1. Li-In compound Li2In3 (#83): r2SCAN width of the energy window where the principal components of Re ε differ in sign 0.00 eV, chroma √(a*² + b*²) 1, lightness index L* 91, a* (redness/greenness) 0.00, b* (yellowness/blueness) 1, smallest eigenvalue of the plasma frequency tensor 6.59 eV
2. barium calcium niobium oxide (Ba5Ca3Nb9O27) (#35): r2SCAN width of the energy window where the principal components of Re ε differ in sign 0.00 eV, smallest eigenvalue of the plasma frequency tensor 3.28 eV, middle principal plasma frequency normalised by the highest 0.98, average interband ε_2 from 800 to 2500 nm 1.6